Relaxed structures from a DFT study of the etch step *NH2 + *NH → *N + NH3(g) (NH3 forming from NH2 and a neighbouring NH; once the site has reacted with 3 HCl) on bare cubic TaN(100), distorted

They can include metastable forms and reference structures, such as a clean host or a free molecule. Learned potentials proposed many of the starting structures, and made any amorphous part.

A slab (ClHN48Ta48, net moment 0.2 μB), relaxed in r2SCAN+rVV10 with the first 32 atoms held:
98
Lattice="12.4087 0 0 0 12.4087 0 0 0 20" pbc="T T F"
N 0 0 6
N 3.102 0 6
N 6.204 0 6
N 9.306 0 6
Ta 1.551 1.551 6
Ta 4.653 1.551 6
Ta 7.755 1.551 6
Ta 10.858 1.551 6
N 0 3.102 6
N 3.102 3.102 6
N 6.204 3.102 6
N 9.306 3.102 6
Ta 1.551 4.653 6
Ta 4.653 4.653 6
Ta 7.755 4.653 6
Ta 10.858 4.653 6
N 0 6.204 6
N 3.102 6.204 6
N 6.204 6.204 6
N 9.306 6.204 6
Ta 1.551 7.755 6
Ta 4.653 7.755 6
Ta 7.755 7.755 6
Ta 10.858 7.755 6
N 0 9.306 6
N 3.102 9.306 6
N 6.204 9.306 6
N 9.306 9.306 6
Ta 1.551 10.858 6
Ta 4.653 10.858 6
Ta 7.755 10.858 6
Ta 10.858 10.858 6
Ta 6.388 0.001 8.134
N 4.714 1.386 8.113
N 10.878 1.362 8.127
N 1.532 1.707 8.149
N 7.723 1.755 8.115
Ta 6.014 3.125 8.147
Ta 12.234 3.088 8.13
N 1.546 4.456 8.129
N 4.67 4.846 8.11
N 10.905 4.803 8.113
Ta 0.176 6.193 8.127
Ta 6.392 6.208 8.121
N 4.678 7.56 8.127
N 10.926 7.623 8.134
N 1.528 7.949 8.136
N 7.75 7.93 8.139
Ta 6.01 9.291 8.145
Ta 12.258 9.364 8.131
N 7.729 10.665 8.143
N 4.704 11.023 8.101
N 10.846 11.06 8.114
Ta 0.171 12.381 8.112
Ta 3.025 -0.001 8.224
Ta 9.172 0.006 8.237
Ta 3.236 3.09 8.212
N 7.755 4.491 8.197
Ta 2.995 6.206 8.237
Ta 9.269 6.185 8.239
Ta 3.243 9.306 8.213
Ta 9.432 9.308 8.244
N 1.572 10.685 8.168
Ta 9.447 3.119 8.251
Ta 4.552 1.469 10.224
Ta 7.841 1.465 10.207
Ta 10.774 1.627 10.209
Ta 1.641 4.745 10.224
Ta 4.556 4.666 10.207
Ta 1.663 7.672 10.228
Ta 4.566 7.72 10.22
Ta 7.853 7.689 10.236
Ta 10.731 7.69 10.248
Ta 10.776 10.777 10.208
Ta 4.556 10.923 10.22
Ta 7.857 10.897 10.227
Ta 1.71 1.433 10.25
N 0.007 3.093 10.275
N 6.187 3.11 10.327
Ta 7.879 4.738 10.276
N 6.198 9.292 10.339
N 12.385 9.283 10.329
Ta 1.706 10.965 10.256
N 0.029 0.001 10.356
Ta 10.762 4.699 10.413
N 0.02 6.227 10.378
N 6.216 6.198 10.412
N 6.229 12.398 10.431
N 3.071 3.097 10.569
N 9.213 3.088 10.591
N 3.08 9.304 10.584
N 9.259 9.292 10.659
N 9.387 12.405 10.652
N 3.144 6.199 10.778
N 3.142 12.4 10.954
N 9.229 6.279 11.228
H 9.242 6.262 12.258
Cl 11.115 4.48 12.8

A slab (Cl2H2N48Ta48, net moment 0.9 μB), relaxed in r2SCAN+rVV10 with the first 32 atoms held:
100
Lattice="12.4087 0 0 0 12.4087 0 0 0 20" pbc="T T F"
N 0 0 6
N 3.102 0 6
N 6.204 0 6
N 9.306 0 6
Ta 1.551 1.551 6
Ta 4.653 1.551 6
Ta 7.755 1.551 6
Ta 10.858 1.551 6
N 0 3.102 6
N 3.102 3.102 6
N 6.204 3.102 6
N 9.306 3.102 6
Ta 1.551 4.653 6
Ta 4.653 4.653 6
Ta 7.755 4.653 6
Ta 10.858 4.653 6
N 0 6.204 6
N 3.102 6.204 6
N 6.204 6.204 6
N 9.306 6.204 6
Ta 1.551 7.755 6
Ta 4.653 7.755 6
Ta 7.755 7.755 6
Ta 10.858 7.755 6
N 0 9.306 6
N 3.102 9.306 6
N 6.204 9.306 6
N 9.306 9.306 6
Ta 1.551 10.858 6
Ta 4.653 10.858 6
Ta 7.755 10.858 6
Ta 10.858 10.858 6
Ta 0.19 0.007 8.123
Ta 6.396 0.007 8.111
N 4.709 1.399 8.135
N 1.527 1.738 8.116
N 7.725 1.764 8.132
Ta 12.207 3.121 8.123
Ta 6.047 3.165 8.127
N 1.519 4.463 8.133
N 10.859 4.843 8.073
N 4.623 4.861 8.108
Ta 0.16 6.211 8.139
Ta 6.338 6.243 8.126
N 4.596 7.575 8.126
N 10.857 7.585 8.065
N 7.822 7.901 8.125
N 1.519 7.96 8.106
Ta 6.071 9.238 8.135
Ta 12.208 9.309 8.121
N 1.524 10.689 8.137
N 4.72 11.009 8.113
N 10.883 11.068 8.129
Ta 3 0.003 8.218
Ta 9.176 0.008 8.24
N 10.879 1.371 8.151
Ta 3.21 3.104 8.235
Ta 9.439 3.143 8.245
N 7.772 4.542 8.158
Ta 2.932 6.209 8.226
Ta 3.204 9.319 8.239
Ta 9.45 9.293 8.246
N 7.728 10.667 8.162
Ta 9.231 6.208 8.438
Ta 1.67 1.497 10.202
Ta 7.841 1.481 10.21
Ta 4.568 1.595 10.213
Ta 10.757 1.618 10.229
Ta 4.535 4.588 10.197
Ta 1.61 4.662 10.216
Ta 1.618 7.728 10.204
Ta 4.544 7.802 10.211
Ta 4.569 10.789 10.201
Ta 10.763 10.798 10.216
Ta 1.67 10.886 10.216
Ta 7.843 10.915 10.228
N 0.029 0.001 10.349
N 0.048 3.017 10.325
Ta 10.868 4.551 10.311
Ta 7.743 4.704 10.332
N 0.026 6.203 10.347
N 6.063 6.193 10.337
Ta 7.732 7.691 10.32
Ta 10.872 7.868 10.307
N 0.051 9.391 10.324
N 6.179 3.097 10.388
N 6.186 9.314 10.405
N 6.216 12.407 10.383
N 9.203 9.298 10.549
N 9.196 3.109 10.556
N 3.111 6.198 10.632
N 9.37 0.002 10.669
N 3.047 3.093 10.689
N 3.053 9.299 10.699
N 3.178 12.4 10.664
N 8.117 6.211 11.883
H 9 6.218 12.392
H 7.356 6.205 12.562
Cl 10.953 4.493 12.707
Cl 10.965 7.935 12.702

A slab (Cl3H3N48Ta48, net moment 1.8 μB), relaxed in r2SCAN+rVV10 with the first 32 atoms held:
102
Lattice="12.4087 0 0 0 12.4087 0 0 0 20" pbc="T T F"
N 0 0 6
N 3.102 0 6
N 6.204 0 6
N 9.306 0 6
Ta 1.551 1.551 6
Ta 4.653 1.551 6
Ta 7.755 1.551 6
Ta 10.858 1.551 6
N 0 3.102 6
N 3.102 3.102 6
N 6.204 3.102 6
N 9.306 3.102 6
Ta 1.551 4.653 6
Ta 4.653 4.653 6
Ta 7.755 4.653 6
Ta 10.858 4.653 6
N 0 6.204 6
N 3.102 6.204 6
N 6.204 6.204 6
N 9.306 6.204 6
Ta 1.551 7.755 6
Ta 4.653 7.755 6
Ta 7.755 7.755 6
Ta 10.858 7.755 6
N 0 9.306 6
N 3.102 9.306 6
N 6.204 9.306 6
N 9.306 9.306 6
Ta 1.551 10.858 6
Ta 4.653 10.858 6
Ta 7.755 10.858 6
Ta 10.858 10.858 6
Ta 0.196 0.019 8.118
Ta 6.389 0.014 8.116
N 4.704 1.403 8.149
N 10.87 1.378 8.145
N 1.523 1.739 8.113
N 7.752 1.763 8.12
Ta 12.204 3.125 8.145
Ta 6.063 3.161 8.124
N 1.508 4.47 8.122
N 4.632 4.851 8.116
N 10.872 4.858 8.056
Ta 0.174 6.223 8.145
Ta 6.328 6.237 8.087
N 4.603 7.575 8.117
N 10.866 7.579 8.062
N 7.819 7.887 8.142
N 1.528 7.976 8.1
Ta 6.079 9.212 8.126
Ta 12.207 9.315 8.122
N 1.532 10.692 8.131
N 7.731 10.668 8.138
N 4.726 11 8.118
N 10.889 11.067 8.13
Ta 3.003 0.004 8.219
Ta 9.185 0.003 8.242
Ta 3.196 3.095 8.217
Ta 9.446 3.152 8.234
N 7.762 4.551 8.195
Ta 2.926 6.22 8.199
Ta 9.458 9.292 8.228
Ta 3.222 9.311 8.265
Ta 9.232 6.209 8.426
Ta 1.656 1.537 10.208
Ta 7.807 1.476 10.198
Ta 4.55 1.595 10.234
Ta 10.754 1.6 10.234
Ta 4.463 4.471 10.208
Ta 1.609 4.552 10.213
Ta 1.592 7.73 10.188
Ta 4.561 10.79 10.207
Ta 10.741 10.803 10.222
Ta 1.634 10.904 10.204
Ta 7.807 10.938 10.207
N 0.014 0.001 10.349
Ta 10.902 4.564 10.294
Ta 7.873 4.65 10.342
N 0.029 6.185 10.333
Ta 7.871 7.742 10.326
Ta 4.503 7.908 10.32
Ta 10.885 7.856 10.299
N 6.225 9.311 10.326
N 0.027 9.417 10.322
N 6.196 0.002 10.4
N 0.042 2.981 10.368
N 6.188 3.116 10.384
N 6.064 6.157 10.375
N 3.088 6.166 10.468
N 9.229 3.07 10.564
N 9.217 9.336 10.557
N 2.967 9.356 10.643
N 3.155 12.398 10.647
N 9.347 0.006 10.678
N 3.036 3.044 10.831
H 5.941 6.231 11.392
N 8.18 6.217 11.87
H 9.084 6.212 12.344
H 7.472 6.257 12.608
Cl 10.987 4.493 12.695
Cl 4.818 7.741 12.739
Cl 11.003 7.927 12.688

A slab (Cl3H3N48Ta48, net moment 1.7 μB), relaxed in r2SCAN+rVV10 with the first 32 atoms held:
102
Lattice="12.4087 0 0 0 12.4087 0 0 0 20" pbc="T T F"
N 0 0 6
N 3.102 0 6
N 6.204 0 6
N 9.306 0 6
Ta 1.551 1.551 6
Ta 4.653 1.551 6
Ta 7.755 1.551 6
Ta 10.858 1.551 6
N 0 3.102 6
N 3.102 3.102 6
N 6.204 3.102 6
N 9.306 3.102 6
Ta 1.551 4.653 6
Ta 4.653 4.653 6
Ta 7.755 4.653 6
Ta 10.858 4.653 6
N 0 6.204 6
N 3.102 6.204 6
N 6.204 6.204 6
N 9.306 6.204 6
Ta 1.551 7.755 6
Ta 4.653 7.755 6
Ta 7.755 7.755 6
Ta 10.858 7.755 6
N 0 9.306 6
N 3.102 9.306 6
N 6.204 9.306 6
N 9.306 9.306 6
Ta 1.551 10.858 6
Ta 4.653 10.858 6
Ta 7.755 10.858 6
Ta 10.858 10.858 6
Ta 0.199 0.013 8.124
Ta 6.387 0.008 8.11
N 10.863 1.382 8.143
N 1.517 1.728 8.109
N 7.743 1.762 8.126
Ta 6.048 3.152 8.114
N 1.488 4.469 8.115
N 4.64 4.858 8.122
N 10.871 4.86 8.051
Ta 0.174 6.231 8.145
Ta 6.297 6.298 8.106
N 4.552 7.596 8.107
N 10.857 7.58 8.062
N 7.878 7.883 8.124
N 1.528 7.977 8.102
Ta 6.121 9.159 8.139
Ta 12.203 9.314 8.125
N 1.519 10.687 8.124
N 7.729 10.663 8.142
N 4.739 10.963 8.114
N 10.899 11.078 8.131
Ta 9.183 0.002 8.242
N 4.698 1.39 8.151
Ta 3.183 3.092 8.204
Ta 12.194 3.127 8.15
Ta 9.433 3.162 8.228
N 7.733 4.581 8.182
Ta 2.912 6.216 8.191
Ta 9.475 9.306 8.219
Ta 3 12.397 8.205
Ta 3.205 9.314 8.284
Ta 9.239 6.205 8.44
Ta 7.815 1.462 10.202
Ta 1.672 1.579 10.216
Ta 4.534 1.623 10.238
Ta 10.75 1.59 10.232
Ta 1.623 4.525 10.218
Ta 4.446 4.47 10.218
Ta 1.589 7.74 10.192
Ta 4.566 10.782 10.205
Ta 10.74 10.81 10.221
Ta 1.635 10.904 10.201
Ta 7.815 10.936 10.209
N 0.018 0.009 10.341
Ta 10.9 4.566 10.291
Ta 7.86 4.651 10.336
N 0.029 6.179 10.324
Ta 7.846 7.734 10.315
Ta 4.505 7.91 10.326
Ta 10.881 7.853 10.296
N 6.229 9.327 10.341
N 0.025 9.418 10.324
N 6.197 0.003 10.387
N 0.039 2.979 10.371
N 6.179 3.116 10.371
N 6.05 6.148 10.391
N 3.077 6.171 10.458
N 9.217 9.328 10.543
N 9.224 3.07 10.554
N 3.157 12.402 10.614
N 9.349 0.002 10.693
N 2.968 9.36 10.658
N 3.049 3.053 10.926
H 5.918 6.221 11.408
N 8.171 6.213 11.864
H 9.077 6.214 12.333
H 7.466 6.248 12.605
Cl 10.985 4.488 12.691
Cl 4.805 7.739 12.746
Cl 10.99 7.923 12.684

A slab (Cl3H3N48Ta48, net moment 0.8 μB), relaxed in r2SCAN+rVV10 with the first 32 atoms held:
102
Lattice="12.4087 0 0 0 12.4087 0 0 0 20" pbc="T T F"
N 0 0 6
N 3.102 0 6
N 6.204 0 6
N 9.306 0 6
Ta 1.551 1.551 6
Ta 4.653 1.551 6
Ta 7.755 1.551 6
Ta 10.858 1.551 6
N 0 3.102 6
N 3.102 3.102 6
N 6.204 3.102 6
N 9.306 3.102 6
Ta 1.551 4.653 6
Ta 4.653 4.653 6
Ta 7.755 4.653 6
Ta 10.858 4.653 6
N 0 6.204 6
N 3.102 6.204 6
N 6.204 6.204 6
N 9.306 6.204 6
Ta 1.551 7.755 6
Ta 4.653 7.755 6
Ta 7.755 7.755 6
Ta 10.858 7.755 6
N 0 9.306 6
N 3.102 9.306 6
N 6.204 9.306 6
N 9.306 9.306 6
Ta 1.551 10.858 6
Ta 4.653 10.858 6
Ta 7.755 10.858 6
Ta 10.858 10.858 6
N 10.912 4.825 8.048
N 10.893 7.55 8.048
N 4.656 1.33 8.104
N 10.767 1.41 8.111
N 1.557 1.701 8.139
N 7.769 1.757 8.123
Ta 3.285 3.041 8.116
N 1.595 4.43 8.128
N 4.581 4.805 8.095
Ta 2.897 6.218 8.135
N 4.593 7.606 8.092
N 1.561 7.964 8.108
Ta 9.448 9.258 8.14
Ta 3.259 9.357 8.128
N 7.758 10.65 8.101
N 10.775 11.005 8.109
N 4.659 11.063 8.108
Ta 2.926 12.39 8.096
Ta 9.088 12.397 8.142
Ta 6.062 3.111 8.206
Ta 12.267 3.085 8.234
Ta 9.457 3.168 8.164
N 7.729 4.512 8.227
Ta 0.192 6.191 8.193
Ta 9.184 6.166 8.173
N 7.742 7.869 8.188
Ta 6.068 9.31 8.22
Ta 12.281 9.303 8.237
N 1.532 10.69 8.155
Ta 0.053 12.404 8.215
Ta 6.355 12.394 8.248
Ta 6.287 6.197 8.257
Ta 10.939 7.895 10.105
Ta 1.438 1.436 10.235
Ta 7.702 1.52 10.204
Ta 11.003 1.481 10.24
Ta 4.749 1.606 10.179
Ta 1.459 4.739 10.201
Ta 4.721 4.685 10.202
Ta 4.7 7.686 10.201
Ta 4.769 10.802 10.192
Ta 10.991 10.953 10.24
N 9.322 0.023 10.346
N 9.287 3.048 10.338
N 3.133 3.104 10.32
Ta 10.913 4.525 10.258
N 3.132 9.307 10.299
N 9.32 9.309 10.33
Ta 1.429 10.992 10.251
N 3.11 0.002 10.366
Ta 7.592 4.756 10.384
N 3.102 6.172 10.361
N 12.298 6.235 10.406
Ta 7.616 7.648 10.353
Ta 1.493 7.734 10.369
Ta 7.703 10.86 10.379
N 0.123 3.065 10.533
N 6.137 0.021 10.585
N 6.241 3.111 10.634
N 6.224 9.239 10.554
N 0.064 9.381 10.577
N 12.402 0.013 10.963
N 5.955 6.201 11.215
N 8.393 6.252 11.836
H 9.366 6.167 12.118
H 5.915 6.216 12.244
Cl 10.899 4.538 12.691
H 7.862 6.251 12.707
Cl 1.674 7.639 12.745
Cl 7.886 10.892 12.763

A slab (Cl3H3N48Ta48, net moment 1.3 μB), relaxed in r2SCAN+rVV10 with the first 32 atoms held:
102
Lattice="12.4087 0 0 0 12.4087 0 0 0 20" pbc="T T F"
N 0 0 6
N 3.102 0 6
N 6.204 0 6
N 9.306 0 6
Ta 1.551 1.551 6
Ta 4.653 1.551 6
Ta 7.755 1.551 6
Ta 10.858 1.551 6
N 0 3.102 6
N 3.102 3.102 6
N 6.204 3.102 6
N 9.306 3.102 6
Ta 1.551 4.653 6
Ta 4.653 4.653 6
Ta 7.755 4.653 6
Ta 10.858 4.653 6
N 0 6.204 6
N 3.102 6.204 6
N 6.204 6.204 6
N 9.306 6.204 6
Ta 1.551 7.755 6
Ta 4.653 7.755 6
Ta 7.755 7.755 6
Ta 10.858 7.755 6
N 0 9.306 6
N 3.102 9.306 6
N 6.204 9.306 6
N 9.306 9.306 6
Ta 1.551 10.858 6
Ta 4.653 10.858 6
Ta 7.755 10.858 6
Ta 10.858 10.858 6
Ta 2.941 0.016 8.131
N 4.675 1.344 8.119
N 10.813 1.384 8.128
N 1.553 1.728 8.11
Ta 3.306 3.032 8.115
Ta 9.455 3.153 8.123
N 1.575 4.431 8.093
N 4.59 4.799 8.101
N 10.915 4.824 8.076
Ta 2.899 6.192 8.147
N 4.596 7.584 8.1
N 10.884 7.599 8.103
N 1.619 7.96 8.117
Ta 9.441 9.306 8.114
Ta 3.309 9.353 8.13
N 1.6 10.707 8.113
N 7.742 10.678 8.121
N 4.684 11.074 8.095
Ta 9.123 12.387 8.131
Ta 0.126 0.002 8.221
N 7.79 1.747 8.154
Ta 6.056 3.092 8.196
N 7.751 4.523 8.178
Ta 0.177 6.198 8.189
Ta 9.207 6.185 8.154
N 7.768 7.874 8.216
Ta 6.075 9.313 8.21
Ta 12.339 9.341 8.202
N 10.839 11.034 8.166
Ta 6.357 0.018 8.289
Ta 12.273 3.093 8.259
Ta 6.293 6.198 8.266
Ta 1.505 1.485 10.19
Ta 7.682 1.491 10.223
Ta 10.966 1.632 10.215
Ta 1.482 4.711 10.183
Ta 4.724 4.699 10.203
Ta 4.71 7.659 10.202
Ta 1.461 7.86 10.217
Ta 11.018 7.927 10.155
Ta 1.432 10.81 10.229
Ta 4.718 10.785 10.188
N 9.338 0.013 10.314
N 3.118 3.139 10.269
N 9.302 3.082 10.324
Ta 10.974 4.533 10.284
N 9.339 9.285 10.323
Ta 10.993 10.784 10.261
N 3.09 12.378 10.334
Ta 4.767 1.574 10.368
Ta 7.624 4.768 10.359
N 3.059 6.22 10.419
N 12.371 6.258 10.44
Ta 7.601 7.654 10.359
N 3.127 9.291 10.39
Ta 7.709 10.894 10.381
N 6.281 3.149 10.543
N 6.216 9.251 10.549
N 12.377 0.003 10.618
N 0.156 3.059 10.586
N 6.146 12.37 10.565
N 0.061 9.341 10.944
N 5.97 6.187 11.219
N 8.405 6.24 11.826
H 9.38 6.172 12.104
H 5.941 6.188 12.248
Cl 4.508 1.691 12.741
Cl 10.929 4.565 12.717
H 7.879 6.225 12.699
Cl 7.939 10.877 12.758

A slab (Cl3N47Ta48, net moment 1.5 μB), relaxed in r2SCAN+rVV10 with the first 32 atoms held:
98
Lattice="12.4087 0 0 0 12.4087 0 0 0 20" pbc="T T F"
N 0 0 6
N 3.102 0 6
N 6.204 0 6
N 9.306 0 6
Ta 1.551 1.551 6
Ta 4.653 1.551 6
Ta 7.755 1.551 6
Ta 10.858 1.551 6
N 0 3.102 6
N 3.102 3.102 6
N 6.204 3.102 6
N 9.306 3.102 6
Ta 1.551 4.653 6
Ta 4.653 4.653 6
Ta 7.755 4.653 6
Ta 10.858 4.653 6
N 0 6.204 6
N 3.102 6.204 6
N 6.204 6.204 6
N 9.306 6.204 6
Ta 1.551 7.755 6
Ta 4.653 7.755 6
Ta 7.755 7.755 6
Ta 10.858 7.755 6
N 0 9.306 6
N 3.102 9.306 6
N 6.204 9.306 6
N 9.306 9.306 6
Ta 1.551 10.858 6
Ta 4.653 10.858 6
Ta 7.755 10.858 6
Ta 10.858 10.858 6
N 4.62 1.336 8.146
N 10.647 1.474 8.121
N 1.807 1.614 8.088
N 7.87 1.771 8.085
Ta 3.315 3.119 8.133
N 7.622 4.651 8.084
N 11.121 4.71 8.08
N 4.662 4.891 8.095
Ta 2.899 6.222 8.128
N 10.831 7.581 8.075
N 4.442 7.711 8.09
N 7.986 7.783 8.071
N 1.592 8.036 8.088
N 7.694 10.641 8.101
N 1.345 10.799 8.112
N 4.906 10.92 8.104
N 10.909 11.121 8.098
Ta 9.102 12.383 8.149
Ta 6.38 0.029 8.166
Ta 0.041 0.172 8.167
Ta 12.394 2.965 8.21
Ta 6.12 3.08 8.172
Ta 9.383 3.309 8.163
N 1.545 4.443 8.152
Ta 9.359 6.043 8.184
Ta 0.159 6.248 8.21
Ta 6.224 6.378 8.163
Ta 6.175 9.133 8.223
Ta 9.481 9.348 8.151
Ta 12.207 9.313 8.175
Ta 3.156 9.483 8.159
Ta 3.104 12.229 8.154
Ta 7.632 7.833 10.139
Ta 1.488 1.514 10.161
Ta 4.752 1.624 10.238
Ta 7.623 1.63 10.204
Ta 10.918 1.587 10.192
Ta 4.733 4.526 10.209
Ta 7.562 4.512 10.178
Ta 1.506 4.661 10.21
Ta 1.474 7.695 10.165
Ta 10.843 10.739 10.176
Ta 4.618 10.818 10.179
Ta 1.565 10.914 10.165
Ta 7.702 10.901 10.175
N 3.088 6.172 10.342
Ta 10.948 7.781 10.322
N 9.294 0.01 10.376
N 9.241 3.039 10.381
N 3.11 3.088 10.415
Ta 10.889 4.5 10.35
N 6.199 6.189 10.41
Ta 4.704 7.807 10.362
N 3.034 9.307 10.401
N 9.253 9.298 10.366
N 0.067 9.355 10.443
N 3.124 0.027 10.456
N 0.001 6.143 10.501
N 6.171 12.4 10.531
N 12.36 12.384 10.498
N 0.086 3.073 10.573
N 6.203 9.407 10.566
N 6.158 3.06 10.952
Cl 10.536 4.585 12.684
Cl 4.614 7.732 12.741
Cl 10.796 7.973 12.686

A slab (Cl3N47Ta48, net moment 1.5 μB), relaxed in r2SCAN+rVV10 with the first 32 atoms held:
98
Lattice="12.4087 0 0 0 12.4087 0 0 0 20" pbc="T T F"
N 0 0 6
N 3.102 0 6
N 6.204 0 6
N 9.306 0 6
Ta 1.551 1.551 6
Ta 4.653 1.551 6
Ta 7.755 1.551 6
Ta 10.858 1.551 6
N 0 3.102 6
N 3.102 3.102 6
N 6.204 3.102 6
N 9.306 3.102 6
Ta 1.551 4.653 6
Ta 4.653 4.653 6
Ta 7.755 4.653 6
Ta 10.858 4.653 6
N 0 6.204 6
N 3.102 6.204 6
N 6.204 6.204 6
N 9.306 6.204 6
Ta 1.551 7.755 6
Ta 4.653 7.755 6
Ta 7.755 7.755 6
Ta 10.858 7.755 6
N 0 9.306 6
N 3.102 9.306 6
N 6.204 9.306 6
N 9.306 9.306 6
Ta 1.551 10.858 6
Ta 4.653 10.858 6
Ta 7.755 10.858 6
Ta 10.858 10.858 6
N 7.954 1.491 8.088
N 10.668 1.52 8.138
N 1.723 1.613 8.127
Ta 12.356 2.947 8.127
Ta 3.124 3.302 8.118
Ta 9.315 3.254 8.132
N 1.36 4.621 8.131
N 4.877 4.645 8.129
N 7.648 4.732 8.081
N 11.003 4.681 8.102
N 1.758 7.757 8.107
N 4.475 7.76 8.115
N 7.968 7.75 8.062
N 10.702 7.771 8.087
Ta 0.011 9.107 8.12
Ta 6.219 9.104 8.136
Ta 3.116 9.469 8.122
Ta 9.328 9.476 8.126
N 4.845 10.817 8.107
N 7.58 10.837 8.14
N 11.076 10.823 8.102
Ta 0.009 0.108 8.246
Ta 6.202 0.112 8.246
N 4.524 1.626 8.163
Ta 6.283 2.989 8.178
Ta 3.124 6.059 8.232
Ta 6.218 6.371 8.243
N 1.395 10.833 8.159
Ta 9.319 12.241 8.227
Ta 3.114 12.302 8.22
Ta 12.386 6.338 8.261
Ta 9.375 6.119 8.414
Ta 1.46 1.452 10.211
Ta 4.687 1.485 10.244
Ta 7.674 1.499 10.199
Ta 10.877 1.457 10.22
Ta 7.688 4.53 10.163
Ta 1.587 4.728 10.203
Ta 4.642 4.742 10.211
Ta 1.446 7.677 10.201
Ta 7.662 7.742 10.169
Ta 7.752 10.926 10.218
Ta 10.799 10.909 10.197
Ta 1.568 10.984 10.23
Ta 4.575 10.974 10.196
Ta 10.908 7.76 10.349
N 0.047 9.339 10.328
N 3.083 9.339 10.312
N 6.166 9.37 10.33
N 9.279 3.008 10.362
N 0.018 3.073 10.368
N 3.088 3.13 10.37
Ta 10.853 4.597 10.403
Ta 4.719 7.678 10.387
N 9.258 9.332 10.351
N 3.081 6.249 10.538
N 9.282 0.027 10.619
N 3.081 0.085 10.642
N 6.115 3.036 10.558
N 6.29 6.114 10.558
N 12.404 6.128 10.57
N 12.367 12.349 10.684
N 6.194 12.366 10.669
Cl 10.586 4.514 12.736
Cl 10.725 7.924 12.698
Cl 4.77 7.874 12.762

A slab (Cl3N47Ta48, net moment 0.2 μB), relaxed in r2SCAN+rVV10 with the first 32 atoms held:
98
Lattice="12.4087 0 0 0 12.4087 0 0 0 20" pbc="T T F"
N 0 0 6
N 3.102 0 6
N 6.204 0 6
N 9.306 0 6
Ta 1.551 1.551 6
Ta 4.653 1.551 6
Ta 7.755 1.551 6
Ta 10.858 1.551 6
N 0 3.102 6
N 3.102 3.102 6
N 6.204 3.102 6
N 9.306 3.102 6
Ta 1.551 4.653 6
Ta 4.653 4.653 6
Ta 7.755 4.653 6
Ta 10.858 4.653 6
N 0 6.204 6
N 3.102 6.204 6
N 6.204 6.204 6
N 9.306 6.204 6
Ta 1.551 7.755 6
Ta 4.653 7.755 6
Ta 7.755 7.755 6
Ta 10.858 7.755 6
N 0 9.306 6
N 3.102 9.306 6
N 6.204 9.306 6
N 9.306 9.306 6
Ta 1.551 10.858 6
Ta 4.653 10.858 6
Ta 7.755 10.858 6
Ta 10.858 10.858 6
Ta 0.024 0.138 8.117
Ta 6.223 0.16 8.126
N 10.694 1.527 8.13
N 1.719 1.566 8.134
N 7.947 1.56 8.096
N 7.565 4.626 8.125
N 1.379 4.689 8.092
N 4.864 4.653 8.087
N 10.994 4.706 8.078
Ta 3.124 5.963 8.142
Ta 6.235 6.374 8.145
Ta 12.373 6.395 8.137
N 1.714 7.685 8.104
N 4.481 7.675 8.11
N 7.928 7.822 8.102
N 10.642 7.773 8.058
N 4.792 10.903 8.121
N 7.556 10.851 8.118
Ta 3.039 12.248 8.116
Ta 9.285 12.24 8.122
N 4.464 1.5 8.169
Ta 0.005 3.013 8.21
Ta 3.122 3.242 8.207
Ta 9.302 3.274 8.236
Ta 9.254 6.077 8.183
Ta 6.178 9.17 8.175
Ta 12.394 9.171 8.218
Ta 3.082 9.368 8.217
N 1.358 10.827 8.16
N 11.027 10.88 8.159
Ta 6.188 2.971 8.269
Ta 9.267 9.48 8.289
Ta 10.968 7.808 10.123
Ta 7.686 1.629 10.196
Ta 1.43 1.668 10.249
Ta 4.71 1.655 10.224
Ta 10.97 1.678 10.244
Ta 1.465 4.523 10.235
Ta 11.021 4.502 10.177
Ta 7.726 7.739 10.219
Ta 1.617 7.884 10.234
Ta 4.516 7.905 10.222
Ta 4.515 10.735 10.225
Ta 10.767 10.766 10.238
N 6.189 0.017 10.327
N 9.323 0.034 10.312
Ta 7.752 4.601 10.27
N 3.048 6.203 10.309
N 6.058 6.235 10.272
Ta 1.649 10.736 10.259
N 12.396 0.007 10.366
Ta 4.633 4.613 10.38
N 0.031 6.214 10.393
Ta 7.84 10.741 10.387
N 3.097 12.401 10.362
N 3.065 3.025 10.521
N 9.34 3.095 10.531
N 6.18 9.31 10.459
N 6.226 3.153 10.619
N 9.355 9.14 10.557
N 0.013 9.386 10.631
N 0.033 3.064 11.008
N 3.077 9.302 10.955
Cl 8.25 6.157 12.23
Cl 4.505 4.794 12.751
Cl 7.875 10.921 12.76
